DFT results

When the dissociation of adsorbed SiClCH₃ into adsorbed CH₃ and SiCl on the Si-terminated NbSi₂(101̄2) surface is calculated with rev-vdW-DF2 (remark: the surface itself rearranges), the d$_{TS}$(C-Si), breaking bond is 2.54 angstrom, the absolute value of the transition-state imaginary frequency, frozen slab is 197 cm^-1, the net QTAIM charge on the adsorbate in the transition state is -0.59 e and the E$_{ZPE}$(TS) − E$_{ZPE}$(IS) is -0.06 eV.

When bulk ZnO (P63mc) in which titanium occupies 6.25% of the zinc positions (impurity density 2.6×10²¹ cm⁻³) (periodic charge-neutral doping, pristine r2SCAN lattice constants, SOC not included) is calculated with HSE06 on r2SCAN geometries (remark: not checked against measurements), the root-mean-square matrix element for electron scattering by dopants, multiplied by the cell volume, at wavevector transfer 0.60 Å⁻¹ and 1.05 eV from the band edge is 18 eV Å³.

When the reaction MoCl5 → MoCl5* (between the inhibitors) at a full inhibitor layer of hexanethiol (bound by HexSH → C6H13S* + ½ H2; 6.1 per nm²), less one molecule per cell, on clean (110) surface of tungsten (1.48 nm² supercell, gas pressure 10 Pa) is calculated with transition-state theory on r2SCAN+rVV10 (remark: not checked against measurements; each molecule is taken to wait as the bound ion; from a constrained structure, not a true saddle; the adsorbed precursor is ionized, so this holds only at about one per cell; the inhibitors move aside, over an unknown barrier; the reference layer relaxed to a lower form; the top may be a constrained point on the way into the layer; with estimated vibrations), the log10 of net reaction events per site per second at 250 °C, disregarding competing reactions is 1.3, the log10 of net reaction events per site per second at 400 °C, disregarding competing reactions is 3.2 and the log10 of net reaction events per site per second at 550 °C, disregarding competing reactions is 2.6.

When a Sc$_{Si}$-H$_{i}$ pair in 4H-SiC (4H polytype, charge -2, Cs symmetry, local vibrational mode: the 2nd highest of 3) is calculated with PBEsol at r2SCAN's lattice, the harmonic frequency calculated in the 96-atom host supercell with one k-point is 1301 cm^-1.

We ran ωB97M-V without VV10//ωB97X-D3(BJ) on gaseous GaF(OH) (name: fluoro(hydroxo)gallium) (remark: not checked against measurements) and found that its orientationally averaged static electronic polarizability is 5.43 Å3.

When the reaction cyclo[C(C)CHCHC(CC)CHCH]* + O* → cyclo[C(C)CCHC(CC)CHCH]* + OH* on Ru(0001) is calculated with harmonic transition-state theory on optB88-vdW//rev-vdW-DF2 (remark: the same calculation in rev-vdW-DF2 missed its lab check on barriers; the barrier may be too low, as DFT didn't follow the whole path), the log10 k$_{fwd}$ (s⁻¹ per site, unit coverages) at 200 °C is -7.1, the log10 k$_{fwd}$ (s⁻¹ per site, unit coverages) at 300 °C is -3.4, the log10 k$_{fwd}$ (s⁻¹ per site, unit coverages) at 400 °C is -0.9 and the log10 of the reverse reaction rate per site in s⁻¹ at unit coverages and 300 °C is 5.7.

When C substituting for Si at the B20 CoSi(001)/Ti-terminated TiN(111) coincidence interface (optimal segregation site, A = 1.15 nm² per solute, coincidence lattice of 6:15 surface meshes, azimuthal rotation 0°, TiN strained by 1.5% and -2.4%) is calculated with r2SCAN (remark: an idealized interface, with no sites tried inside the TiN; may not be fully relaxed; the host has moments that may be an artifact; the interface was relaxed in a higher electronic state), the minimum C-Co distance from the solute is 1.85 angstrom, the minimum C-Ti distance from the solute is 2.21 angstrom, the minimum C-Si distance from the solute is 2.46 angstrom, the net atomic charge of the C solute (Bader) is -1.03 e and the volume of the Voronoi polyhedron around the C solute is 9.0 Å3.

When a Cl atom (bonded to 2 Zn of the surface; one of 2 alike) of the adsorbed product of the step HfCl3* → HfCl2* + Cl* (earlier: HfCl4 dissociates at its bond to Cl) on bare w-ZnO(10$\bar{1}$0) (θ = 0.75 nm⁻²) is calculated with r2SCAN ΔSCF on r2SCAN+rVV10 geometries (remark: its lab check passed, but had no case like this; the product may have lower forms), the Cl 2p3/2 core-level binding energy (CLBE, from the surface's pre-adsorption vacuum level, aligned to one measured peak) is 204.22 eV.

We ran B2GP-PLYP-D3(BJ)//ωB97X-D3(BJ) on the gas-phase dissociation Mo(CO)4(SMe2) → Mo(CO)3(SMe2) + CO (remark: not checked against measurements) and found that its D_0 is 1.72 eV.

We ran ωB97M-V/C-PCM//B3LYP-D4 on NH$_{3}$-assisted hydrolysis of the In–P bond in the InP cluster model In(OH)$_{2}$(H$_{2}$O)-PH$_{2}$ in aqueous solution (with 3 extra water molecules treated explicitly, 1 mol L⁻¹ etchant, via hydrolysis) (remark: this method missed its lab check; includes the metal's uptake of water; the metal may hold too few waters) and found that its G(reactant complex) − G(separated reactants) at 25 °C is -24.2 kJ/mol, its G(TS1) − G(separated reactants) for H transfer at 25 °C is 71.2 kJ/mol, its free-energy change at 25 °C from the separated reactants to the intermediate with the bond unbroken and no new group besides water on the metal is 20.1 kJ/mol and its relative free energy of the product complex (PC) at 25 °C, with the sum of the isolated reactants set to zero is 14.4 kJ/mol.

When a free-standing (001) film of 6 cation layers cut from tetragonal (P42/nmc) ZrO2 (indexed on a 3.6 × 3.6 × 5.2 Å cell, 1×2 cell, bare) is calculated with r2SCAN+rVV10 (remark: the same calculation in HSE06 missed its lab check; the k-mesh can miss a band edge), the IE from the bulk valence band edge (two-face mean) is 8.11 eV.

We ran r2SCAN + transition-state theory on H interstitial in 2:1:3 (In:Ga:Zn) amorphous In-Ga-Zn oxide (structure 4, 162 atoms per cell) (remark: a learned potential made the glass; not checked against measurements) and found that its proton-to-deuteron diffusion coefficient ratio at 100 °C is 2.8, its proton-to-deuteron diffusion coefficient ratio at 200 °C is 2.2, its proton-to-deuteron diffusion coefficient ratio at 300 °C is 1.9 and its proton-to-deuteron diffusion coefficient ratio at 400 °C is 1.7.

When the gas-phase ion-pair formation e⁻ + AlMe2(CH2tBu) → AlMe2⁻ + CH2tBu⁺ (rearranged) + e⁻ is calculated with B2GP-PLYP-D3(BJ)//ωB97X-D3(BJ) (remark: not checked against measurements), the E$_{th}$ (thermochemical, 0 K) is 8.97 eV.

When interstitial H next to interstitial O in diamond cubic Si (Fd-3m) (charge +1, Cs symmetry) is calculated with PBEsol at r2SCAN's lattice, the average H–Si bond length (2 bonds of the defect H, 64-site supercell, single k-point) is 1.628 angstrom and the average O–Si bond length (2 bonds of the defect O, 64-site supercell, single k-point) is 1.654 angstrom.

We ran r2SCAN on fcc Rh Σ11 (113)[1$\bar{1}$0] symmetric tilt grain boundary containing H solute (most favorable segregation site, 1 solute per 0.84 nm²) and found that its minimum H-Rh distance from the solute is 1.87 angstrom, its net atomic charge of the H solute (Bader) is -0.09 e and its volume of the Voronoi polyhedron around the H solute is 8.3 Å3.

When butanal adsorbed on bare Mo(110) (intact molecule, surface coverage 0.89 nm^-2) is calculated with vdW-DF2, the shortest O(adsorbate)-Mo(surface) bond length is 2.12 angstrom.

We ran HSE06-D3(BJ)//r2SCAN+rVV10 on the reaction In* + 3 F* + Hhfac(g) → In vacancy + InF2(hfac)(g) + HF(g) at a top In atom (originally bonded to 6 F) on InF3(01-12) (1.17 nm² cell) (remark: r2SCAN+rVV10 missed its lab check on which materials etch) and found that its overall reaction energy per removed atom is 4.07 eV.

When [Ni(C$_{4}$H$_{4}$NO$_{2}$)(H$_{2}$O)$_{5}$]⁺(aq) (octahedral, triplet, ligand bound by 1 amide N; ligand, in any protonation state: succinimidate) is calculated with B3LYP-D4/C-PCM with no outer waters, the highest harmonic vibrational frequency is 3826 cm^-1.

When the recoil ejection of AlF from the surface of fluorinated α-Al2O3(0001), with 5.1 terminal F and 5.1 bridging F per nm² (kick along the outward normal to the group AlF as a whole, which has 2 Al-O and 1 Al-F bonds to the surface and whose Al lies 1.61 Å below the highest atom, 1.37 nm² cell at 0 K, one trajectory after a recoil of 14.15 eV) is calculated with r2SCAN molecular dynamics, the vertical displacement of AlF at 7.04 fs is 0.530 angstrom, the vertical displacement of AlF at 14.48 fs is 1.02 angstrom, the vertical displacement of AlF at 23.37 fs is 1.50 angstrom, the vertical displacement of AlF at 37.62 fs is 2.07 angstrom, the vertical displacement of AlF at 50.63 fs is 2.51 angstrom and the vertical displacement of AlF at 66.79 fs is 3.01 angstrom.

We ran rev-vdW-DF2 on the band of the symmetric N-H stretch of weakly hydrogen-bonded NH2 bonded to Hf and Si (one mode per cell) at the reacting site after the step N-H* + Hf(OMe)4 → N-Hf(OMe)3* + MeOH on β-Si$_{3}$N$_{4}$(0001) surface terminated with 6.0 NH$_{2}$ and 6.0 NH per nm² (1.5 nm² supercell) (remark: such values missed their lab check in r2SCAN+rVV10; the product may have lower forms) and found that its band position (harmonic approximation) is 3373 cm^-1.

We ran rev-vdW-DF2 on surface decomposition of Al(CH$_{2}$CHCH$_{2}$)* to Al* + CH$_{2}$CHCH$_{2}$* on the mixed Al/Rh termination of RhAl(110) (remark: this method missed its lab check) and found that its activation energy (E$_{a}$) relative to the adsorbed reactant state is 0.60 eV.

We ran r2SCAN on an O vacancy holding one H in amorphous In-Ga-Zn oxide (In:Ga:Zn = 5:1:6) (charge 0, with H bonded to Zn at 1.86 Å, In at 2.02 Å, In at 2.02 Å, and 2.70 Å from the nearest O) (remark: a learned potential made the glass) and found that its Bader charge of H is -0.45 e.

When the polar Pca2₁ phase of ZrO$_{2}$ with 6.25 cat.% Gd and compensating vacancies on 1.56% of O sites ((111) epitaxial film, biaxial strain of +1%, alloy modelled by one Zr$_{30}$Gd$_{2}$O$_{63}$ SQS, spatially uniform switching by oxygen transit through the metal planes, via Pbcm) is calculated with r2SCAN (remark: not checked against measurements), the energy barrier for polarization reversal is 161.6 meV per formula unit, the energy difference between the reversed and initial states at fixed dopant positions is 8.1 meV per formula unit and the ½ΔP on switching, c-axis component is 70.0 μC/cm2.

We ran r2SCAN+rVV10 on the 180° domain wall on (010) in polar orthorhombic (Pca21) HfO2 (with the tetragonal pattern reversed and the polar layers shifted by half a cell, strained across the polar axis by 0% along a and -3% along b) (remark: not checked against measurements; a lower form on the path isn't counted) and found that its DW energy is 368.4 mJ/m², its domain-wall migration barrier for a one-step shift of the whole wall, with O staying in its cation tetrahedron is 648.1 mJ/m² and its critical electric field for barrier-free sideways motion of the whole domain boundary at 0 K, with no O leaving its cation tetrahedron is 47 MV/cm.

We ran HSE06 on r2SCAN geometries on an In atom (bonded to 5 O; 2.90 Å from the defect) at an O vacancy holding one H (charge +1; as H on metal; the missing O was bonded to 3 In; nearest metals In at 1.9 Å, In at 2.0 Å, In at 2.9 Å, In at 3.6 Å and In at 3.7 Å) in amorphous form of In$_{2}$O$_{3}$ (remark: such values missed their lab check, which had only other elements; a learned potential made the glass) and found that its ¹¹⁵In NQCC (C_Q) is -276 MHz.

When dissociative electron ionisation of an isolated SbCl$_{3}$(NH$_{3}$) molecule into SbCl$_{2}$(NH$_{3}$)⁺, atomic chlorine and 2 outgoing electrons is calculated with ωB97M-V//ωB97X-D3(BJ) (remark: not checked against measurements), the E$_{th}$ (thermochemical, 0 K) is 9.96 eV.

We ran RPBE//rev-vdW-DF2 on the dissociation of adsorbed C$_{2}$H$_{5}$ into adsorbed CH$_{3}$CH and H on the Al/Co-terminated CoAl(110) surface (remark: not checked against measurements) and found that its ΔE$_{r}$ (each adsorbed species calculated separately) is -0.37 eV.

We ran r2SCAN+rVV10 on atomic O adsorbed on bare tetragonal SrTiO3(001), SrO-ended (θ = 0.83 nm⁻²) (remark: the real surface's reconstruction is left out) and found that its shortest O(adsorbate)-Sr(surface) bond length is 2.48 angstrom and its shortest bond from adsorbed O to substrate O is 1.50 angstrom.

We ran DD-PBE0 on the Cl-for-O substitution in amorphous In-Zn oxide with 2 In to every 1 Zn (on a fourfold-coordinated O site with In neighbors at 2.10, 2.18, 2.26 and 2.26 Å in the defect-free host) (remark: a learned potential made the glass; not checked against measurements; one site in one model) and found that its energy change on filling the oxygen vacancy from ½Cl$_{2}$ (charge 0 before and +1 after, Fermi level at the conduction band edge, negative if favourable) is -2.19 eV and its energy change on filling the oxygen vacancy from ½Cl$_{2}$ (charge +2 before and +1 after, Fermi level at the conduction band edge, negative if favourable) is -1.99 eV.

When As$_{Se}$ in wurtzite CdSe is calculated with r2SCAN+rVV10 with HSE06 band edges (remark: unreliable, as a larger cell changes the relaxation energy greatly; this method missed its lab check on levels), the ⟨ħω⟩ (e⁻ capture, initial q = 0) is 19 meV.

We ran LAK + Boltzmann transport with a constant relaxation time on orthorhombic SnPd$_{2}$ (at the r2SCAN equilibrium geometry, lattice constants ordered b < a < c) (remark: the same calculation in r2SCAN missed its lab check on Hall coefficients for a constant mean free path; a component's sign depends on the scattering that is assumed) and found that its ordinary Hall coefficient R$_{0}$ at 295 K in a weak field parallel to a (negative for electron-like carriers) is 0.621 ×10⁻¹⁰ m³/C, its ordinary Hall effect (OHE) coefficient in a weak b-axis magnetic field at 295 K (negative for electrons) is -3.05 ×10⁻¹⁰ m³/C, its ordinary part of the weak-field Hall coefficient at 295 K for H//c (R$_{H}$ < 0 if electron-like) is 1.71 ×10⁻¹⁰ m³/C and its low-field ordinary Hall constant at 295 K, averaged over field directions (positive if hole-like) is -0.240 ×10⁻¹⁰ m³/C.

When an O atom (bonded to 1 In, 1 Ga and 2 Zn; 3.14 Å from the defect) at an O vacancy holding two H (charge +2; as one H on metal and a hydroxyl; the missing O was bonded to 1 In, 1 Ga and 2 Zn; nearest metals Ga at 1.8 Å, Zn at 2.1 Å, In at 2.3 Å, Zn at 2.5 Å and Zn at 3.3 Å) in amorphous InGaZnO$_{4}$ cooled from the melt at 270 K/ps is calculated with r2SCAN (remark: not checked against measurements; a learned potential made the glass; without the cell's charged background, about 0.2 eV higher per unit of positive charge; with the core hole its sign may differ), the initial-state O 1s core-level shift (CLS) from the mean O binding energy in the defect-free film is 0.48 eV and the initial-state ΔBE(O 1s) vs. the same atom without the defect is 0.14 eV.